DFT results

At the r2SCAN level, 1.0×10²¹ cm⁻³ N-doped SiC (polytype 4H, P63mc, Si-site dopant fraction 2.08%) (periodic array of neutral dopants, site beside 4 C (hexagonal), at the undoped r2SCAN lattice, third-lowest competing form, moved to the site beside 4 C (quasi-cubic), site symmetry 3m) (remark: not checked against measurements) shows an energy relative to the preferred form with site symmetry 3m of 0.43 eV, a mean nearest-neighbor distance of N of 1.772 Å, a shortest nearest-neighbor distance of N of 1.719 Å, a longest nearest-neighbor distance of N of 1.789 Å, a displacement of N from the lattice site of 0.03 Å and a magnetic moment per dopant of 0.93 μB. According to harmonic transition-state theory on optB88-vdW//rev-vdW-DF2, the reaction NiCp2* → Ni(Cp)* + (Cp)* on Ni-terminated δ-Ni2Si(100) (axes b < a < c) (remark: the same calculation in rev-vdW-DF2 missed its lab check on barriers; DFT didn't follow the whole path; the saddle is mainly another motion than the bond's breaking) has a log10 of the forward rate constant in s⁻¹ (200 °C) of 6.3, a log10 of the forward rate constant in s⁻¹ (300 °C) of 7.5, a log10 of the forward rate constant in s⁻¹ (400 °C) of 8.3, a log10 of the backward rate constant in s⁻¹ (300 °C, per site at unit coverages) of -13.6 and a log10 of the reaction probability per collision from the gas (300 °C) of 0.0. At the r2SCAN level, Cl-adsorbed NiSi(010) surface in the MnP structure, 1 Cl atom per cell (114 Å² surface cell) (remark: not checked against measurements) shows a fraction of reflected electrons that keep their in-plane wavevector of 0.75 and a fraction of electrons reflected into another band of 0.33. According to transition-state theory on r2SCAN+rVV10, tetrakis(dimethylamido)molybdenum adsorbed on bare W(110) (1.13 nm² cell) (remark: a lower, reacted state exists; the adsorbed molecule has a nearly broken bond) has a Arrhenius activation energy of molecular desorption (250 °C) of 4.80 eV, a log10 of the prefactor of molecular desorption in s⁻¹ (250 °C) of 23.0, a log10 of the rate constant of molecular desorption in s⁻¹ (150 °C) of -34.2, a log10 of the rate constant of molecular desorption in s⁻¹ (250 °C) of -23.3, a log10 of the rate constant of molecular desorption in s⁻¹ (350 °C) of -15.9 and a log10 of the rate constant of molecular desorption in s⁻¹ (450 °C) of -10.5. According to r2SCAN+rVV10 with HSE06 band edges, interstitial Ti in In4AsP3 [P-43m] (an ordered alloy) (remark: a lower state may be missing; less sure for a partly filled d or f shell) has a transition level above valence band (+2/+1) of 0.97 eV and a transition level below conduction band (+2/+1) of 0.17 eV. According to rev-vdW-DF2, AbA BcB-stacked Janus bilayer MoSSe (Se-Mo-S/S-Mo-Se) (sites lettered from the bottom, anions in capitals) (remark: not checked against measurements; sensitive to the choice of valence shells) has an interlayer spacing between the facing atomic planes of 2.976 Å. According to r2SCAN, an In atom (bonded to 5 O at 2.07 to 2.17 Å) in amorphous mixed oxide of indium, gallium and zinc in the atomic proportions 5:1:3 (defect-free, quenched sample 1) (remark: such values missed their lab check, which had only other elements; a learned potential made the glass) has a quadrupole coupling C_Q of ¹¹⁵In of 220 MHz and a field-gradient asymmetry η of 0.45. According to TASK, beta-WB [Cmcm] (remark: not checked against measurements) has a ballistic conductance per area (across the (001) plane) of 1.23 ×10¹⁵ S/m², a ballistic conductance per area (across the (100) plane) of 0.905 ×10¹⁵ S/m², a ballistic conductance per area (across the (010) plane) of 0.968 ×10¹⁵ S/m², a ballistic conductance per area (across the (110) plane) of 0.925 ×10¹⁵ S/m², a ballistic conductance per area (across the (101) plane) of 1.05 ×10¹⁵ S/m² and a ballistic conductance per area (across the (011) plane) of 1.19 ×10¹⁵ S/m². At the HSE06 level, Na replacing Ge (Na_Ge) in GeSi3 [P-4m2, no. 115] (an ordered alloy) (remark: this method missed its lab check) shows a transition level above valence band (+1/0) of 0.20 eV, a transition level below conduction band (+1/0) of 0.72 eV, a transition level above valence band (0/-1) of 0.72 eV and a transition level below conduction band (0/-1) of 0.21 eV. At the r2SCAN+rVV10 level, HfCp2Cl2 adsorbed on amorphous SiO2 with 2.1 OSiMe3 and 2.1 OH per nm² (coverage 0.69 per nm², intact) (remark: one small patch, and a learned potential made the glass; the surface is metastable, as it has a lower form) shows a net Bader charge on the adsorbate of 0.03 e and a vacuum level shift on adsorption of -0.04 eV. According to PBE0-D3(BJ)//ωB97X-D3(BJ), the gas-phase dissociative electron attachment e⁻ + Hacac → acac + H⁻ (parent molecule: acetylacetone (enol), acac: the neutral radical of the acetylacetonato ligand) (remark: not checked against measurements) has a thermochemical threshold energy at 0 K of 3.41 eV. According to DD-RSH-CAM, Br on O's site in β-Ga2O3 [C2/m] (on the 4i site with 3 Ga neighbours at a mean 1.91 Å) (remark: the carriers may be the host's own; a charge may not be stable; this method missed its lab check on levels) has an emission width at 300 K (electron capture at charge +2) of 0.66 eV.